First-principles data

1. single Al atom adsorbed on clean TiN(111) with Ti as the outermost layer: r2SCAN+rVV10 (remark: this method missed its lab check on metal adatoms; the slab's magnetism may be an artefact) adsorption energy from the free atom (negative if bound) -3.814 eV
2. gas-phase dissociative electron attachment e⁻ + IrCp(CO)2 → IrCp(CO)⁻ + CO: r2SCAN-D4//ωB97X-D3(BJ) (remark: not checked against measurements) thermochemical threshold energy at 0 K 1.51 eV
3. (201) twin in C54-TiSi2, cell axes named in order of increasing length, a, b, c: LAK + Landauer transport (remark: the same calculation in r2SCAN missed its lab check on pure metals' clean boundaries) specific resistance 2.26 fΩ m², mean electron reflection probability 60.0 %, Landauer conductance per area 0.2659 ×10¹⁵ S/m²
4. intermediate in the aqueous cleavage of the Si-Cl bond of Si(SiH3)3-Cl (a cluster model of silicon after a halogen's etch) by water, 3 further explicit waters, in pure water, associative path; at this point: adduct: B3LYP-D4/C-PCM Si-Cl distance (bond to the leaving group) 2.580 Å, Si-O distance (new bond) 1.890 Å, angle between the new bond and the bond to the leaving group 178 degrees
5. Ru at the Σ5 (310)[001] symmetric tilt grain boundary in fcc Rh, substituting on the most open Rh site, one solute atom per 0.91 nm²: DFT-r2SCAN (remark: this method missed its lab check) segregation energy from a substitutional site in bulk Rh (negative if bound) 0.27 eV
6. near-interface O vacancy with added NH, for a-HfO2 on a-InGa3Zn2O8, at a depth of 0.2 Å in amorphous HfO2 from interface 1: HISS (remark: one site in one model; not checked against measurements) binding energy (positive if bound) relative to a free NH radical (charge 0 before and after) 4.77 eV
7. OsAl (Pm-3m), B migration by the interstitial mechanism: DFT-r2SCAN (remark: not checked against measurements) migration barrier for diffusion in three dimensions (without zero-point energy) 1.82 eV, migration barrier for diffusion in three dimensions (with zero-point energy) 1.78 eV
8. copper replacing one aluminum atom in the outermost layer of the (111) surface of Al3Sc terminated by aluminum and scandium: RPBE on rescaled rev-vdW-DF2 geometries (remark: the same calculation in rev-vdW-DF2 missed its lab check on pure metals) substitution energy (Cu taken from solid Cu, Al returned to solid Al) 0.51 eV, segregation energy (from the like site 4.9 Å deep, negative if this site is favored) 0.26 eV
9. scission of the Ga-N bond in [Ga(OH)3-NH2]⁻ (a model cluster for GaN in alkaline media) by HF2⁻ in aqueous solution, 3 added explicit waters, c(etchant) = 1 mol/L, via initial addition of the new group to the metal: LC-ωPBE-D3(BJ)/SMD//B3LYP-D4 (remark: this method missed its lab check; the change with temperature is unreliable; continuum solvation is poor at so high a charge; the metal has fewer neighbors than in many solids, so may react far more easily than its film; the metal may hold too few waters; ωB97M-V's barriers on metals are below measured ones) log10 of the Eyring rate per bond in s⁻¹ (80 °C, 1 mol/L of etchant) 10.4
10. cobalt replacing nickel at a Σ5 (310)[001] symmetrical tilt boundary in CsCl-structured NiAl, number of solute atoms per unit GB area = 1.29 nm⁻²: RPBE (remark: not checked against measurements; the solute's site lies off the boundary plane) segregation energy from the same sort of site in bulk NiAl (negative if bound) (most stable site) 0.02 eV
11. Al0.75Sc0.25N, layered hexagonal, buckling suppressed by constraint, cation-site dopants Zn (2.08%) and Si (2.08%), fully relaxed, single Al34Sc12SiZnN48 SQS: DFT (LDA) (remark: not checked against measurements) lattice constant a 3.374 Å, lattice constant c 4.203 Å
12. second transition state in the aqueous cleavage of the Hf-O bond of HfF3-OSi(OH)3 (a cluster model of a silicate of Hf) by F⁻, 3 further explicit waters, etchant at 1 mol/L, a path on which the metal first binds the new group; at this point: 2 H transfers: ωB97M-V/SMD//B3LYP-D4 Hf-O Wiberg bond order (bond to the leaving group) 0.42, intrinsic atomic orbital charge on the central Hf 1.85 e, intrinsic atomic orbital charge on the leaving O -0.95 e
13. a-InGaZnO4, O atom (bonded to 2 In and 2 Zn; 2.78 Å from the defect) at interstitial H (charge +1; as a hydroxyl; nearest metals Zn at 2.2 Å, In at 2.5 Å, In at 2.6 Å, Ga at 2.6 Å and In at 2.7 Å): DFT-r2SCAN (remark: such values missed their lab check; a learned potential made the glass) quadrupole coupling C_Q of ¹⁷O -3.57 MHz, field-gradient asymmetry η 0.50
14. gaseous Zn(Me-amd)2, name: bis(N,N'-dimethylacetamidinato)zinc: ωB97M-V//ωB97X-D3(BJ) (remark: the ion is at best metastable) Zn 4s share of the extra electron's orbital in the rearranged anion 50 %, N 2p share of the extra electron's orbital in the rearranged anion 12 %, N 2s share of the extra electron's orbital in the rearranged anion 5 %, share of the extra electron's orbital in the rearranged anion that lies outside the free atoms' occupied shells 27 %, root-mean-square radius of the extra electron's orbital in the rearranged anion 2.1 Å
15. periodic bulk crystal of ZrF4 (C2/c), etch reaction ZrF4(s) + 3 H2(g) → ZrH3F(g) + 3 HF(g): rev-vdW-DF2//r2SCAN+rVV10 (remark: only r2SCAN+rVV10 has a lab check's verdict) overall reaction energy per atom removed 8.89 eV
16. germanium (Fd-3m), ordered substitutional alloy with Si occupying 1/8 of the Ge sites, charge-neutral Ge7Si cell with P-43m symmetry, under [111] uniaxial tensile stress, remaining stresses zero: DFT-r2SCAN distance between the Ge-Si neighbours that the load stretches most (at 12.5% tensile strain) 2.666 Å, distance between the Ge-Si neighbours that the load stretches most (at 15% tensile strain) 2.729 Å, distance between the Ge-Si neighbours that the load stretches most (at 17.5% tensile strain) 2.812 Å, distance between the Ge-Si neighbours that the load stretches most (at 20% tensile strain) 2.900 Å, distance between the Ge-Si neighbours that the load stretches most (at 22.5% tensile strain) 3.019 Å
17. the gas-phase dissociative electron attachment e⁻ + InClI → InCl + I⁻: PBE0-D3(BJ)//ωB97X-D3(BJ) (remark: not checked against measurements) thermochemical threshold energy at 0 K -2.00 eV
18. bare (100)-oriented TiN relative to amorphous Si3N4 with surface group densities of 4.3 nm⁻² for NH2 and 4.3 nm⁻² for NH, initial uptake of (2,4-dimethylpentadienyl)(ethylcyclopentadienyl)ruthenium after the inhibitor pyridine (100 Pa; a full layer wherever it stays), at 10 Pa precursor: transition-state theory on rev-vdW-DF2//r2SCAN+rVV10 (no better than guessing on published processes) (remark: this method missed its lab check on sticking probabilities; first steps on ideal surfaces, not a film's selectivity; one patch of a glass that a learned potential made; the limits are for a further step that takes 1 s or no time; the slab has a lower form; this approach missed its lab check on selectivity; uptake on Si3N4 may be too low; uptake on TiN(100) may be too low) lower limit of log10 of the uptake rate on TiN(100) over that on Si3N4 (150 °C) -78.5, upper limit of log10 of the uptake rate on TiN(100) over that on Si3N4 (150 °C) -71.2
19. a-In–Ga–Zn–O with cation ratio In:Ga:Zn = 3:1:2, metal atom (of those within 4 Å) whose 1s level changes most at interstitial H (charge +1): HSE06 on r2SCAN geometries (remark: such values missed their lab check; a learned potential made the glass; some sites include a lasting rearrangement of the glass) size of the quadrupole coupling C_Q of ⁶⁷Zn (mean over 6 sites where that is Zn) 25.1 MHz, size of the quadrupole coupling C_Q of ⁶⁷Zn (lowest of 6 sites where that is Zn) 20.7 MHz, size of the quadrupole coupling C_Q of ⁶⁷Zn (highest of 6 sites where that is Zn) 27.8 MHz, scatter (1σ) of the size of the quadrupole coupling C_Q of ⁶⁷Zn (over 6 sites where that is Zn) 3.4 MHz
20. NbReSi (Ima2), r2SCAN structure, axes c < a < b: LAK product ρλ of resistivity and mean free path (constant mean free path, along a) 37.2 ×10⁻¹⁶ Ω m², product ρλ of resistivity and mean free path (constant mean free path, along b) 38.4 ×10⁻¹⁶ Ω m², product ρλ of resistivity and mean free path (constant mean free path, along c) 49.0 ×10⁻¹⁶ Ω m², product ρλ of resistivity and mean free path (constant mean free path, from the conductivity's mean over directions) 40.9 ×10⁻¹⁶ Ω m²
21. gas-phase RhClBr fragmenting into RhCl and atomic bromine: ωB97M-V//ωB97X-D3(BJ) (remark: not checked against measurements) bond dissociation energy at 0 K 2.45 eV
22. OH-terminated amorphous HfO2 (6.7 OH nm⁻²), C atom (bonded to O and 2 C, and to O of the surface) of intact adsorbed hexafluoroacetylacetone (enol), surface coverage 0.84 nm⁻²: PBEsol ΔSCF on r2SCAN+rVV10 geometries (remark: its lab check passed, but had no case like this; one small patch, and a learned potential made the glass; at best metastable, as a reacted form is lower; a bond of the surface opens) core-level C 1s binding energy (from the vacuum level of the adsorbate-free surface, calibrated to one measured line) 293.41 eV
23. gas-phase dissociative ionization e⁻ + InH2(NEt2) → InH(NEt2)⁺ + H + 2 e⁻: CCSD(T)//ωB97X-D3(BJ) (remark: not checked against measurements) thermochemical threshold energy at 0 K 9.06 eV
24. a-In–Ga–Zn–O with cation ratio In:Ga:Zn = 2:1:2, O atom (bonded to 2 In and 2 Zn; to 1 In and 2 Zn without the defect; 3.71 Å from the defect) at interstitial H (charge -1; as a hydroxyl; nearest metals Zn at 2.6 Å, In at 2.7 Å, In at 2.7 Å, In at 2.8 Å and Zn at 3.0 Å): HSE06 on r2SCAN geometries (remark: such values missed their lab check; a learned potential made the glass; metals trap two of the electrons, and in HSE06 such forms are almost never as stable as charge +1; includes a lasting rearrangement of the glass) quadrupole coupling C_Q of ¹⁷O 4.17 MHz